With r2SCAN, we obtain for LaPd5 [Cmmm] an absorption of a small sphere in water (400 to 700 nm) of 15 μm²/μm³ and an absorption of a small sphere in water (700 to 1350 nm) of 5.1 μm²/μm³. Calculations on TaV₃C₂ [Imma] with r2SCAN yield an absorption of a small sphere in water (400 to 700 nm) of 13 μm²/μm³ and an absorption of a small sphere in water (700 to 1350 nm) of 5.2 μm²/μm³.